When SrCaCu3O5 (Imm2) is calculated with DFT-PBEsol (remark: doubtful: the cell and its end members may not have kept one structure), the energy of mixing from Sr2Cu3O5 and Ca2Cu3O5 in the Immm structure is 9.358 meV/atom.